Calculated properties

## ordered PuAs0.75P0.25 (Pm-3m)
r2SCAN meta-GGA results
enthalpy of formation: -1.50 eV per atom

## K4Pd2H6BrCl (Imm2)
r2SCAN meta-GGA results
enthalpy of formation: -0.70 eV per atom

## TiV3O8 (Immm)
WC results
remark: doubtful: it includes the strain energy of another functional's geometry
enthalpy of formation: -2.78 eV per atom

## Sr2MgRhO6 (I4/m)
HSE06 hybrid DFT results
remark: not the ground state; doubtful: it includes the strain energy of another functional's geometry
enthalpy of formation: -1.93 eV per atom

## ordered Ta1.5Nb1.5In (I4mm)
r2SCAN meta-GGA results
enthalpy of formation: -0.05 eV per atom

## Ba2AuSb (P4/mmm)
revTPSS results
enthalpy of formation: -0.84 eV per atom

## MgNiGa (P-62m)
r2SCAN meta-GGA results
enthalpy of formation: -0.27 eV per atom

## ScPd2Zn3 (P6/mmm)
vdW-DF3-opt2 results
enthalpy of formation: -0.56 eV per atom

## Mg6CuZn (I4/mmm)
PET-MAD-S 1.6 (machine-learned potential) results
enthalpy of formation: -0.03 eV per atom

## Ti2MoIr3Si3 (Amm2)
PET-OMat-S (machine-learned potential) results
enthalpy of formation: -0.81 eV per atom

## Ca3Ag6Sn4Si2 (C2/m)
PET-MAD-S 1.6 (machine-learned potential) results
enthalpy of formation: -0.28 eV per atom

## LaZnSi (I4_1md)
optB86b-vdW results
remark: doubtful: it includes the strain energy of another functional's geometry
enthalpy of formation: -0.65 eV per atom